Calculated properties

- BaAg₂Pd (space group No. 63): LDA electronic density of states near the Fermi level (within about 0.2 eV) 0.368 states/eV per atom
- CoPd5Si3 (space group I-4m2): PBEsol electronic density of states near the Fermi level (within about 0.2 eV) 0.349 states/eV per atom, Hill shear modulus 60.91 GPa, isotropic Young's modulus in the Voigt–Reuss–Hill (VRH) scheme 164.8 GPa, elastic constant C11 268.3 GPa, elastic constant C12 158.6 GPa, elastic constant C13 132.3 GPa
- ScPdSn (space group No. 189): WC electronic density of states near the Fermi level (within about 0.2 eV) 0.349 states/eV per atom
- HfNi₂Si₂ (space group No. 139), +1% uniaxial deformation along [110]: r2SCAN electronic density of states near the Fermi level (within about 0.2 eV) 0.478 states/eV per atom, total energy per atom referenced to zero strain 0.685 meV per atom, uniaxial stress (tension positive) 1.917 GPa
- CaTeSe2 (space group P4mm): r2SCAN (remark: doubtful: the k-mesh, or the interpolation on it, may be too coarse) electronic density of states near the Fermi level (within about 0.2 eV) 0.014 states/eV per atom
- TiS (space group No. 187), biaxially strained by +0.8% in the (11-20) plane: r2SCAN+rVV10 electronic density of states near the Fermi level (within about 0.2 eV) 0.161 states/eV per atom, average v_F 2.389 10⁵ m/s
- RbIn2TiCl6 (space group R3), -1.5% biaxial strain in the (0001) plane: AM05 electronic density of states near the Fermi level (within about 0.2 eV) 0.675 states/eV per atom, degree of spin polarisation around E_F 100 %, highest spin magnetic moment among all atomic sites 0.960 Bohr magnetons
- SnTi₂Te₃Se₃ (space group No. 156): HSE06+D3(BJ) electronic density of states near the Fermi level (within about 0.2 eV) 0.208 states/eV per atom